Calculated properties

- Ga-Zn-O in the amorphous phase (Ga:Zn at. ratio 1:1), Zn atom (bonded to 4 O; to 5 O without the defect; 1.90 Å from the defect) at an O vacancy (charge 0; the missing O was bonded to 1 Ga and 2 Zn; nearest metals Zn at 1.4 Å, Ga at 1.7 Å, Zn at 1.9 Å, Ga at 3.1 Å and Ga at 3.4 Å): r²SCAN (remark: such values missed their lab check; a learned potential made the glass) ⁶⁷Zn NQCC (C_Q) -10.8 MHz, asymmetry parameter η of the electric field gradient tensor 0.66
- GaN(0001), 3/4 OH- and 1/4 H2O-terminated at the surface Ga atoms, reaction O-H* + SiH3(NiPr2) → O-SiH3* + HNiPr2 (first ligand exchange), 1.05 nm² cell: rev-vdW-DF2//r2SCAN+rVV10 (remark: r2SCAN+rVV10 missed its lab check on barriers; other bonds change too; the polar slab has an unscreened field) ΔE‡ (from an intermediate) 0.30 eV, transition-state energy relative to the separated reactants -0.15 eV, reverse activation energy from the adsorbed products 0.73 eV, overall activation energy, largest rise from any state to a later one, with desorption included 0.36 eV
- gas-phase silylation Ir(EtCp)(CO)2 + SiH4 → Ir(SiH3)(CO)2 + EtCpH, EtCpH: 1-ethylcyclopentadiene: ωB97M-V//ωB97X-D3(BJ) Eckart-barrier tunneling enhancement factor at the highest saddle point at 100 °C 1, Eckart-barrier tunneling enhancement factor at the highest saddle point at 200 °C 1, Eckart-barrier tunneling enhancement factor at the highest saddle point at 300 °C 1, Eckart-barrier tunneling enhancement factor at the highest saddle point at 400 °C 1
- regular Si-O bond near the interface of crystalline monoclinic HfO2(001) on amorphous SiO2, 0.6 Å into the amorphous SiO2 from interface 1, total charge 0, reaction: Si-O + HCl → Si-Cl + H-O: HISS (remark: one path at one site in one model; the bonds that change differ from those named; an end point may not be fully relaxed; not checked against measurements) initial-state energy relative to the isolated neutral site and gas-phase HCl 0.09 eV, apparent reaction barrier measured from the isolated neutral site and gaseous HCl 2.39 eV, final-state energy on the reaction path, measured from the unreacted neutral site and isolated HCl 1.55 eV
- amorphous In-Ga-Zn-O (In:Ga:Zn = 3:2:1), O atom (bonded to 3 Ga and 1 Zn; 3.20 Å from the defect) at interstitial H (charge +1; as a hydroxyl; nearest metals Zn at 2.4 Å, In at 2.6 Å, Zn at 2.8 Å, Ga at 3.2 Å and Ga at 3.4 Å): r²SCAN (remark: such values missed their lab check; a learned potential made the glass) ¹⁷O quadrupole coupling constant (C_Q) 4.27 MHz, asymmetry parameter η of the electric field gradient tensor 0.21
- single C_ad on clean NiSi(010) (standard Pnma setting, b shorter than a and c): r2SCAN+rVV10 (remark: this method missed its lab check on barriers; a lower route may have been missed; the thin slab distorts; the surface is metastable, as it has a lower form) hopping diffusion barrier E_hop along the next-easiest direction after the easiest 1.974 eV
- interstitially incorporated Mg in H-containing amorphous SiOCN (11% H), Fermi level at mid-gap: PBEsol on r2SCAN geometries (remark: not checked against measurements; the glass is a bond-switching model; no lower charge was tried) stable charge state q 0.00 e
- amorphous InGaZnO4 of low density (4.75 g/cm³), Zn atom (bonded to 4 O; 3.97 Å from the defect) at an O vacancy (charge +2; the missing O was bonded to 2 In and 1 Ga; nearest metals Ga at 2.1 Å, In at 2.3 Å, In at 3.2 Å, In at 3.2 Å and Zn at 4.0 Å): r²SCAN (remark: not checked against measurements; a learned potential made the glass; includes a lasting rearrangement of the glass; without the cell's charged background, about 0.2 eV higher per unit of positive charge; with the core hole its sign may differ) Zn 1s BE shift (initial state only) vs. mean Zn BE of the defect-free film -0.17 eV, initial-state ΔBE(Zn 1s) vs. the same atom without the defect 0.05 eV